Ni5Zn2Al3 (P4/mmm, #123); PBEsol; D(E) averaged from about 0.2 eV below to about 0.2 eV above EF 0.511 states/eV per atom
Y3InP4 (Pm-3m, #221); MS2; D(E) averaged from about 0.2 eV below to about 0.2 eV above EF 0.169 states/eV per atom
Cr3Si-type Mo3Os, (001) plane strained biaxially by -1.2%; PBEsol; D(E) averaged from about 0.2 eV below to about 0.2 eV above EF 0.987 states/eV per atom; strain energy Es 8.462 meV/atom; average of the two in-plane principal stresses (tension taken as positive) -7.638 GPa
Ca2O (R-3m); PBE+D3(BJ); D(E) averaged from about 0.2 eV below to about 0.2 eV above EF 0.394 states/eV per atom; average vF 2.265 10⁵ m/s
Ba2TiMoO6 (Fm-3m); rSCAN; D(E) averaged from about 0.2 eV below to about 0.2 eV above EF 0.361 states/eV per atom
Co3ZnSi5 (P3m1, #156), +3.6% equibiaxial strain in (0001), other strain components zero; PBE (remark: doubtful); D(E) averaged from about 0.2 eV below to about 0.2 eV above EF 0.549 states/eV per atom; strain energy Es 34.76 meV/atom
NbRh (Pmma, #51), strained +4.5% in shear between [010] and [100]; r2SCAN; D(E) averaged from about 0.2 eV below to about 0.2 eV above EF 0.939 states/eV per atom; average vF 4.157 10⁵ m/s; strain energy Es 5.503 meV/atom; shear stress σs 2.552 GPa
ReSTe (P-6m2); optB86b-vdW; D(E) averaged from about 0.2 eV below to about 0.2 eV above EF 0.882 states/eV per atom
Nb2MnFe (P4/mmm); LAK; D(E) averaged from about 0.2 eV below to about 0.2 eV above EF 0.649 states/eV per atom; near-EF spin polarization 38.65 %; maximum spin magnetic moment on a single atom 2.490 Bohr magnetons
ordered Co2Hf0.5Zr0.5Si2 (P4/mmm, #123), +1.2% [110] uniaxial strain; r2SCAN; D(E) averaged from about 0.2 eV below to about 0.2 eV above EF 0.474 states/eV per atom; strain energy Es 1.870 meV/atom; uniaxial stress (tension positive) 3.764 GPa
SnNaTeSe (R3m, #160), external pressure of 8 GPa; PBEsol; D(E) averaged from about 0.2 eV below to about 0.2 eV above EF 0.330 states/eV per atom; average vF 5.783 10⁵ m/s
ordered Cd0.375Zn0.625 (Pmm2, #25); revPBE+D3; D(E) averaged from about 0.2 eV below to about 0.2 eV above EF 0.264 states/eV per atom
ordered Hg0.5Cd0.5Se0.5Te0.5 (Amm2, #38); PBEsol; D(E) averaged from about 0.2 eV below to about 0.2 eV above EF 0.241 states/eV per atom; average vF 7.127 10⁵ m/s
SnO (C2/m); LDA; D(E) averaged from about 0.2 eV below to about 0.2 eV above EF 0.184 states/eV per atom
Ag3Cd (Pnnm), -0.5% biaxial strain in the (100) plane; PBE; D(E) averaged from about 0.2 eV below to about 0.2 eV above EF 0.284 states/eV per atom; strain energy Es 0.390 meV/atom; average of the two in-plane principal stresses (tension taken as positive) -0.625 GPa
RuNiCu2 (Cm, #8), (100) plane strained biaxially by +1%; PBE; D(E) averaged from about 0.2 eV below to about 0.2 eV above EF 1.175 states/eV per atom; average vF 2.078 10⁵ m/s; near-EF spin polarization -25.28 %; maximum spin magnetic moment on a single atom 0.319 Bohr magnetons; strain energy Es 2.542 meV/atom; average of the two in-plane principal stresses (tension taken as positive) 3.350 GPa